| Formula | System | Method | Remark | E_B(Si 2p3/2) − E_B(Si 2p3/2, Si bonded to 2 H and 2 Cl in SiH2Cl2 gas) [eV] | Initial-state contribution to the Si 2p3/2 core-level shift relative to Si bonded to 2 H and 2 Cl in gas-phase SiH2Cl2 [eV] | Si 2p3/2 binding energy shift due to final-state effects (reference: Si attached to 2 H and 2 Cl in an isolated SiH2Cl2 molecule) [eV] |
|---|---|---|---|---|---|---|
| bare Si(111), with adatoms and rest atoms (2×2) | Si atom (in ClH2Si; bonded to 2 H and Cl, and to Si of the surface) of reacted SiH2Cl2 (split into ClH2Si (on Si) and Cl (on Si)), coverage 0.65 per nm² | r2SCAN ΔSCF on r2SCAN+rVV10 geometries | not checked against measurements; the real surface's full reconstruction is left out; other products may be lower | -3.06 | -0.76 | -2.30 |